Simulation summary

According to ωB97X-D3(BJ), gaseous In(acac)⁻ (doublet, anion of: (acetylacetonato)indium) (remark: the ion is at best metastable) has a zero-point vibrational energy (ZPVE) of 2.965 eV.
According to HSE06 on r²SCAN geometries, an In atom (bonded to 6 O at 2.09 to 2.34 Å) in amorphous In-Ga-O with In:Ga = 2:1 (defect-free, quenched sample 1) (remark: such values missed their lab check, which had only other elements; a learned potential made the glass) has a ¹¹⁵In quadrupolar coupling constant C_Q of -157 MHz.
According to LDA on r²SCAN+rVV10 geometries, a zero-bias (short-circuit) FE-Hf0.5Zr0.5O2(001) (Pca2_1) capacitor with two NiO2-terminated LaNiO3(001) contacts (8 cation planes thick, ordered alloy, cubic perovskite LaNiO3 strained to fit the film, abrupt single-domain model, polarization counted from cubic fluorite) (remark: the same calculation in HSE06 missed its lab check; the electrode is strained by up to 6.2%; an electrode reconstructed; a band edge is near the Fermi level in r2SCAN+rVV10, so carriers may spill into the film) has an electron Schottky barrier height with polarization pointing away from the interface of 3.92 eV, an n-type SBH (polarization into the interface) of 3.71 eV, a p-type Schottky barrier with polarisation pointing away from the interface of 0.07 eV and a hole barrier height for polarization directed toward the interface of 0.28 eV.
At the RPBE//rev-vdW-DF2 level, the elementary step RuCl(CO)2* + * → RuCl(CO)* + CO* on Ru(0001) (remark: this method puts whole depositions too far uphill) shows a ΔE of reaction with adsorbates at infinite separation of -0.57 eV.
According to LC-ωPBE-D3(BJ)/SMD//B3LYP-D4, OH⁻-mediated Si–N bond breaking in the Si(NH2)3-NHSi(OH)3 cluster model of silicon nitride in water (3 further explicit waters, etchant at 1 mol/L, an alternative to the lowest path found, associative path) (remark: this method missed its lab check; ωB97M-V's Si-N barriers are far below those from measured etch rates) has a free energy of activation ΔG_act (25 °C, max. rise from reactants or any prior minimum) of 57.8 kJ/mol.
At the B2GP-PLYP-D3(BJ)//ωB97X-D3(BJ) level, gaseous SiH3(iPr) (name: isopropylsilane) (remark: not checked against measurements) shows a first vertical ionization energy of 10.31 eV and an IP_ad of 9.25 eV.
At the PBE0-D3(BJ)//ωB97X-D3(BJ) level, the gas-phase ion-pair formation e⁻ + Mo(CO)4(SMe2) → Mo(CO)3(SMe2)⁻ + CO⁺ + e⁻ (remark: not checked against measurements) shows a thermodynamic energy threshold E_thr at 0 K of 14.69 eV.
At the optB88-vdW//rev-vdW-DF2 level, P2 adsorbed on the Mo (110) facet (remark: the same calculation in rev-vdW-DF2 missed its lab check; some starts fell apart, so it may be short-lived) shows a formation energy relative to PH3(g) and H2(g) of -3.36 eV.
At the ωB97M-V//ωB97X-D3(BJ) level, the gas-phase dissociative electron attachment e⁻ + InHCl2 → InCl2 + H⁻ (remark: not checked against measurements) shows a thermodynamic energy threshold E_thr at 0 K of 2.13 eV.
At the LDA on r²SCAN+rVV10 geometries level, the short-circuited RuO2(100)/Pca2_1-HfO2(001)/RuO2(100) heterostructure with each electrode terminated by its O plane (8 cation planes thick, rutile RuO2 strained to fit the film, abrupt single-domain model, polarization counted from cubic fluorite) (remark: the same calculation in r2SCAN+rVV10 missed its lab check; an electrode reconstructed; sensitive to spin; includes any change in the interface's bonding) shows a ΔΦ_B for electrons (P away from electrode − P toward electrode) of 1.55 eV.
At the PBE0-D3(BJ) level, the gas-phase reaction Al(N(CH3)2)2(hfac) → AlH(N(CH3)2)(hfac) + CH3NCH2 (hfac: hexafluoroacetylacetonate) shows a TS imaginary mode frequency (absolute value) of 436 cm-1, a transition-state C–H bond length for the bond being broken of 1.739 Å, a transition-state Al–N bond length for the bond being broken of 2.052 Å and an Al–H distance in the transition state, forming bond of 1.712 Å.
At the r²SCAN-D4/SMD//B3LYP-D4 level, the reaction of H2O with Ge(OH)3(NH2) in water to give NH3 and Ge(OH)4 (undissociated molecules at 1 mol/L in pure water, no explicit solvent) (remark: checked against only a few measurements) shows a ΔG_rxn at 25 °C of -26.4 kJ/mol.
According to DFT (PBEsol), CaF2 (Fm-3m) (fluorite-type structure, in shear on (111) along [11-2], other stresses relaxed) (remark: not checked against measurements; in r2SCAN an instability sets in before the peak) has an engineering shear strain γ at the ideal shear strength of 23.2 %.
According to LAK with a full core hole on r²SCAN geometries, an O atom (neighbours Ga at 1.84 Å (which has 4 O), Ga at 1.86 Å (4 O), In at 2.17 Å (5 O)) in amorphous In-Ga-O with In:Ga = 1:1 (defect-free, quenched sample 3, 1 eV broadening, energy scale calibrated to ZnO's measured peak) (remark: not checked against measurements; a learned potential made the glass) has an O K-edge σ_abs at peak 1 of 2 of 1.12 Mb and an O K-edge absorption cross section at the 2nd of 2 peaks of 0.60 Mb.
According to r²SCAN on HSE06 geometries, Cu_In in cubic In2O3 (charge 0, spin 1, on the In site with 6 O at a mean 2.18 Å, about S6 symmetry, nucleus: In with 6 O at 2.13 to 2.22 Å, 3.3 Å from the atom with the most spin, mean of 6 alike) has a C_Q(¹¹⁵In) of 115 MHz and an atomic spin population (Voronoi partitioning) of -0.002 electrons.
At the DFT (r2SCAN) level, Si segregated at the Σ5 (310)[001] symmetric tilt grain boundary in fcc Rh (substituting for Rh 1.8 Å from the boundary plane, one solute atom per 0.91 nm²) (remark: this method missed its lab check) shows a segregation energy relative to a substitutional site in bulk Rh (negative = favorable segregation) of -0.68 eV.
At the DFT (r2SCAN) level, Al_Cu in AlCu3 (Pmmn) (the 4e Cu site, with the a axis shorter than b) shows an Ω_rel (supercell size: 192 sites) of 3.9 Å³ and a nearest defect atom–Cu distance of 2.53 Å.
At the hybrid DFT (HSE06) level, Cu_Si in sinoite (N2OSi2) (charge -1, spin 1, about C1 symmetry, nucleus: N with 2 Si at 1.67 Å and 1 Cu at 1.87 Å, 1.87 Å from the atom with the most spin) shows a p-projected spin magnetization within the atom's PAW sphere of 0.128 electrons.
According to DFT (r2SCAN), H_i in monoclinic HfO2 (in the lowest form on its migration path) (remark: a rival form or path lies close; not checked against measurements) has a trace of the relaxation volume tensor for q = +1, E_F at the VBM of -0.1 Å³ and a relaxation volume ΔV_rel of the +1 charge state, Fermi energy at the conduction band edge of 0.8 Å³.
According to PBEsol on HSE06 geometries, the model's 2 Ga atoms bonded to three As in the In0.5Ga0.5As in a stack of (110) In0.5Ga0.5As capped with Al2O3 (remark: atoms' shifts narrowly missed their lab check; one small model of the interface; the alloy is an ordered stand-in) has a mean initial-state ΔBE(Ga 2p) relative to the In0.5Ga0.5As interior average of 0.13 eV, a lower end of the range of initial-state Ga 2p binding energy shifts from the average line inside the In0.5Ga0.5As of 0.13 eV and a highest initial-state contribution to the Ga 2p XPS shift from the mean line inside the In0.5Ga0.5As of 0.13 eV.
At the DFT (r2SCAN) level, an O atom (bonded to 2 Ga and 1 Zn at 1.82 to 1.94 Å) in amorphous InGaZnO4 with a low mass density of 5.24 g cm⁻³ (defect-free, quenched sample 8) (remark: such values missed their lab check; a learned potential made the glass) shows a ¹⁷O C_Q of 6.11 MHz and an asymmetry parameter of the nuclear quadrupole interaction of 0.12.
At the optB88-vdW level, AlMeCl2 adsorbed on bare C54-TiSi2(001) (coverage 0.64 per nm², intact) (remark: the thin slab distorts; the surface is metastable, as it has a lower form; at best metastable, as a reacted form is lower in r2SCAN+rVV10) shows a shortest Cl-Ti bond length between adsorbate and surface of 2.55 Å.
According to ωB97M-V//r²SCAN+rVV10, acetylacetone (enol) adsorbed on GaN(0001), with NH2 on three in four of the top Ga atoms and NH3 on the rest (coverage 0.95 per nm², intact) (remark: not checked against measurements; the slab has an unscreened polarization field) has a ΔE_ads (negative means binding) of -0.68 eV.
At the r²SCAN+rVV10 level, the ilmenite phase of TbScO3 (stress-free) (remark: not checked against measurements; the ilmenite-type cell's phonons weren't tested) shows an excess energy over the perovskite form of 346.2 meV per formula unit.